First-principles data

| crystal | space group | theory | bulk modulus [GPa] |
|---|---|---|---|
| BiAs3S6 | P21/m, monoclinic | PET-MAD-S 1.6+D3(BJ) (machine-learned potential) | 24 |
| La6As2PSb3 | C2/m, monoclinic | PET-MAD-S 1.6 (machine-learned potential) | 54 |